Ta2BP (P63/mmc) by HSE06 → calculated energy gap 0.00 eV
KCN (Cc), (010) surface, 8.7 Å film by HSE06 → calculated energy gap 6.66 eV
Sc2CF2 (R-3m), sheet, 1 layer by HSE06+D3 → calculated energy gap 1.93 eV
monoclinic Pt7Ag5 (C2/m) by v2-sregTM → calculated energy gap 0.00 eV
TiCo2Al, (100) surface slab, with a thickness of about 9 Å, orientation given in the ordered crystal's own axes by r2SCAN → calculated energy gap 0.00 eV
tetragonal LaIrPtSi2(100) surface (P4/nmm), 8.4 Å thick film by N12-SX → calculated energy gap 0.00 eV
orthorhombic InAl2P2Sb (Imm2) by PBEsol+D3(BJ) → calculated energy gap 0.53 eV
orthorhombic Ti3TaC3 (Cmcm) by HSEsol → calculated energy gap 0.00 eV